Computed values

We ran HSE06 on Ba4AsBiO (#107) and found that its formation energy is -1.64 eV per atom. We ran MACE-MPA-0 (machine-learned potential) on Hf3TiMo2Pt2 (I4mm) and found that its formation energy is -0.64 eV per atom. We ran PET-OMAD-S (machine-learned potential) on WTi2Pt (#123) and found that its formation energy is -0.51 eV per atom. When FrLiCuPo2 (#119) is calculated with PET-MAD-S 1.6 (machine-learned potential) (remark: doubtful: it relaxed to a cell whose proportions differ from the given one's by over 8%), the formation energy is -0.57 eV per atom.